Computed values

Formula  System  Theory  Remark  Reaction energy with the products still adsorbed, referenced to the separated reactants [eV]  E(separated products) − E(separated reactants) [eV]
amorphous Si<sub>3</sub>N<sub>4</sub> surface with 4.3 NH<sub>2</sub> nm⁻² and 4.3 NH nm⁻²  reaction [C2H3O2]* + RuCpEt(CO)2 → [C2H3O2]Ru(C5H5)Et(CO)* + CO (RuCpEt(CO)2 = dicarbonyl(cyclopentadienyl)(ethyl)ruthenium) at a full inhibitor layer of acetic acid (bound by AcOH + NH2* → C2H3O2* + NH3; 4.3 per nm²), less one molecule per cell,, 1.16 nm² cell  optB88-vdW//r²SCAN+rVV10  not checked against measurements; its edge-sharing tetrahedra may be unusually reactive; one patch of a glass that a learned potential made; the slab has a lower form  0.85  1.18